At the PBEsol ΔSCF on r2SCAN+rVV10 geometries level, a surface Ta atom (bonded to 5 N, and to N of the adsorbate; 0.5 Å below the adsorbate-free surface's top heavy atom; one of 3 alike) beside intact adsorbed ZrCp(NMe2)3 on distorted cubic TaN(100) without adsorbates (at a coverage of 0.65/nm²) (remark: its lab check passed, but had no case like this; the thin slab distorts; the surface is metastable, as it has a lower form; the slab is probably too thin, so it may be 0.4 eV off) shows a core-level Ta 4f7/2 binding-energy shift (relative to the substrate's own line) of -0.14 eV.